At the ωB97X-D3(BJ) level, the gas-phase reaction C6H5NH2 + cyclo[OSiH2OSiH2] → C6H5NHSiH2OSiH2OH (second reactant: a molecular model of a siloxane ring of two Si; surface modeled: silica) shows a r(H···N) in the product (cleaved bond) of 3.16 Å, a Mayer bond order (MBO) of the cleaved H–N bond in the product of 0.00, a newly formed H–O bond distance in the product of 0.96 Å, a Mayer bond order between the newly bonded H and O atoms in the product of 0.92, a newly formed Si–N bond distance in the product of 1.73 Å and a Mayer bond order between the newly bonded Si and N atoms in the product of 1.10.